Simulation summary

Within r2SCAN, MgZnO₂ (Pmc21) with 6.25% of the Mg sites occupied by Sb (1.3×10²¹ cm⁻³) (ordered alloy, periodic array of neutral dopants, at the undoped r2SCAN lattice, site symmetry m, no spin-orbit coupling) (remark: the same calculation in HSE06 missed its lab check; another form is close in energy, and other methods may prefer it) is found to have a Drude optical mass parallel to a for the undoped host bands rigidly filled with the same number of conduction electrons of 0.496 m0, a conductivity effective mass along b for the undoped host with rigid bands filled to the same electron concentration of 0.516 m0 and a conductivity effective mass along c (pristine host, rigid-band model, same electron density) of 0.505 m0. SiCl₃ on Si-terminated Mo₃Si(110) with 5.9 preadsorbed Si atoms per nm² (1.35 nm² cell) was studied in rev-vdW-DF2, where its d_min(Si–Mo), adsorbate Si to surface Mo equals 2.60 Å, its d_min(Si_ads-Si_surf) equals 2.85 Å and its longest chlorine-silicon bond length in the adsorbate equals 2.13 Å.